When Be on Si's site in HfSiO4 (I41/amd) is calculated with r²SCAN, the Bader charge on Be for defect charge state q = -2 is 1.76 e.

When a beryllium atom occupying a silicon lattice site in ZrSiO4 (I4_1/amd) is calculated with r²SCAN (remark: this charge state isn't settled), the Bader charge on Be for defect charge state q = +1 is 1.75 e.